Computed values

Calculations on the (N_O–N_O) defect complex in c-In2O3 (charge +3, spin 1/2, about C1 symmetry, nucleus: In with 4 O at 2.06 to 2.12 Å and 2 N at 2.34 to 2.40 Å, 2.4 Å from the atom with the most spin) with PBEsol on HSE06 geometries (remark: the isotropic part lacks core polarization) yield an isotropic part of the ¹¹⁵In hyperfine interaction of -5.82 MHz and a b(¹¹⁵In) (A∥ = a + 2b) of 5.68 MHz.